When a zero-bias MIM junction of FE Hf0.5Zr0.5O2(111) (Pca2_1) with Ru(0001) on both sides (6 cation planes thick, ordered alloy, hcp Ru strained to fit the film, abrupt single-domain model, polarization counted from cubic fluorite, with Sc in place of all the outermost cations and 1/2 O removed for each outermost cation at its top interface, polarized toward the top interface) is calculated with r2SCAN+rVV10 (remark: not checked against measurements), the out-of-plane polarization at the film center normalized to the bulk value is 112 %.
We ran r2SCAN+rVV10 on a w-Al0.67Sc0.33N(0001) capacitor (Ni(111) electrodes, shorted, V = 0) (8 cation layers thick, ordered alloy with minority cations in zigzag chains, fcc Ni strained to match the film, abrupt interfaces, single domain) (remark: not checked against measurements) and found that its out-of-plane polarization at the film center normalized to the bulk value is 101 %.